Within DFT-LDA, a neutral S vacancy in a sheet of Ge2SSe (32-atom cell, from the pure elements) (remark: doubtful) is found to have a formation enthalpy of 2.41 eV.
The (001) face of rock salt LiCl (film thickness 10.2 Å) was studied in LAK, where its valence band maximum below the vacuum level equals 7.55 eV.
trigonal Hf₂Nb₃WN₆ [P3m1] was studied in r²SCAN, where its DOS within ~0.4 eV of EF equals 0.294 states/eV per atom.
The (112̄0) face of rhombohedral YAlO₃ [R3̄c] (film thickness 5.3 Å) was studied in r²SCAN, where its surface energy per unit area equals 1.40 J/m^2.
The (11-20) surface of Cd2SSe [R-3m] (3.9 Å film) was studied in GGA-PBEsol, where its surface energy per unit area equals 0.44 J/m^2.
Within optB88-vdW, SiGeO4 [Cmmm] is found to have a volume of 8.8 A^3/atom.
Within SCAN, Bi substituting for Se (site 3 of 3) in a sheet of Sb4Se3Te3 (1 in 6) (remark: doubtful) is found to have a net spin magnetisation per cell of 1 μ_B and a maximum local spin moment of 0.120 μ_B.
Within GGA-PBEsol, orthorhombic V₂RuCoGe₂ [Pmn2₁] is found to have a DOS within ~0.4 eV of EF of 1.002 states/eV per atom.
The (0001) surface of hcp Gd [P63/mmc] (5.8 Å film) was studied in WC, where its total magnetic moment per atom equals 7.66 μB per atom.
A substitutional Pb impurity at the Sc site in rhombohedral ScGaZnO₄ [R3m] (1 in every 4 substituted) was studied in GGA-PBEsol, where its substitution energy equals 7.32 eV.
As measured, Pt3Cd (Pm-3m) has a = 3.977 Å (α', ordered Cu3Au type). Within r²SCAN, cubic Pt₃Cd [Pm3̄m] is found to have an a-axis lattice constant of 4.010 angstrom.
The (110) face of tetragonal TiCoCuAl [P4mm] (film thickness 9.9 Å) was studied in GGA-PBE (remark: doubtful: it includes the strain energy of another functional's geometry), where its surface energy per unit area equals 1.61 J/m^2.
A substitutional vanadium impurity at the W site (next to 3 S and 3 Se) in trigonal Nb₂W₂S₅Se₃ [P3m1] (12.5% V substitution) was studied in PBE+D3(BJ), where its a-axis lattice constant equals 3.271 angstrom, its cell length c equals 24.52 angstrom, its average distance from the impurity site to the 6 nearest atoms equals 2.431 angstrom and its atomic volume change ΔΩ/Ω0 equals -0.084 %.
When Hg2GeSe4 (tetragonal, low-temperature modification, I-4) is measured, the density is 7.09 g/cm³ (direct experimental density, not X-ray). Within GGA-PBE, monoclinic Hg₂GeSe₄ [C2] is found to have an a-axis lattice constant of 8.232 angstrom, a cell parameter along the b axis of 11.69 angstrom, a cell length c of 5.819 angstrom, a crystal density of 6.621 g cm⁻³, a mean nearest-neighbour distance of 2.503 angstrom and an average distance between Hg and its 4 nearest neighbours of 2.727 angstrom.
Within PBEsol+D3(BJ), a neutral O vacancy (4-fold site) in pyrochlore Cd₂Sb₂O₇ (supercell size: 44 atoms, reference: pure elements) (remark: doubtful: it includes the strain energy of another functional's geometry) is found to have a formation enthalpy of 3.31 eV.
Within GGA-PBEsol, the (010) face of monoclinic PdNiGe₂ [P2₁/m] (film thickness 3.5 Å) is found to have a mean nearest-neighbour distance of 2.345 angstrom, an extent of the slab's atomic coordinates along the surface normal of 2.936 angstrom and a minimum interatomic distance of 2.292 angstrom.
Within GGA-PBEsol, Ga2AlAs3 [P-4m2] is found to have an a-axis lattice constant of 4.011 angstrom and a cell length c of 16.98 angstrom.
Experiment gives K (Im-3m) a work function of 2.2 eV (approximate value, photoelectric). The (10-10) surface of dhcp K [P63/mmc] (12.2 Å film) was studied in GGA-PBEsol, where its vacuum work function equals 2.37 eV.
The (112̄0) face of trigonal Hg₂SeTe [P3m1] (film thickness 9.1 Å) was studied in GGA-PBE, where its calculated E_gap equals 0.78 eV.
Within DFT-LDA, a neutral H interstitial in rhombohedral Sb [R-3m] (32-atom cell) (remark: doubtful) is found to have a DOS within ~0.4 eV of EF of 0.262 states/eV per atom.
The (100) face of MnP-type CoP (film thickness 10.0 Å) was studied in GGA-PBEsol, where its DOS within ~0.2 eV of EF equals 0.582 states/eV per atom.
Within PET-OMat-S (machine-learned potential), orthorhombic PdAuSn₈ [C222] is found to have a bulk modulus K of 50 GPa.
Within LAK, orthorhombic Ti₃VO₈ [Cmmm] is found to have a maximum local spin moment of 0.946 μ_B.
Within r²SCAN, a substitutional Sb impurity at the Nb site (site 4 of 5) in orthorhombic Zr₂TaNb₅N₅ [Pmm2] (1 in every 10 substituted) is found to have a DOS within ~0.4 eV of EF of 0.460 states/eV per atom.
rhombohedral KLiTa₂O₆ [R3] was studied in GGA-PBEsol, where its volume equals 12.3 A^3/atom.
Within r²SCAN, monoclinic BaThTe₄ [C2/m] is found to have a volume of 36.2 A^3/atom.
The (110) surface of Li2ClF [P4/mmm] (11.8 Å film) was studied in GGA-PBEsol, where its surface energy per unit area equals -0.08 J/m^2.
TiInO3 [R3c] was studied in MACE-MPA-0 (machine-learned potential), where its bulk modulus K equals 157 GPa.
Within optB88-vdW, a 2D sheet of hexagonal InGaSe₂ [P6₃mc] (number of layers: 4) (remark: doubtful) is found to have a direction-averaged hole mass mh (harmonic mean) of 1.687 m_e.
Within GGA-PBEsol, a neutral C vacancy in rhombohedral Ti₃NbCN₃ [R3m] (supercell size: 32 atoms, reference: pure elements) is found to have a formation enthalpy of 0.95 eV.
Within GGA-PBEsol, the (112̄0) face of hexagonal TiO [P6̄m2] (film thickness 5.6 Å) is found to have a mean nearest-neighbour distance of 2.026 angstrom, an extent of the slab's atomic coordinates along the surface normal of 3.970 angstrom and a minimum interatomic distance of 1.974 angstrom.
When ZrO2 (phase not stated) is measured, the electron affinity is 2.5 eV. Within HSE06@PBE, the (001) face of baddeleyite (ZrO₂) (film thickness 8.0 Å) is found to have an EA of 2.53 eV.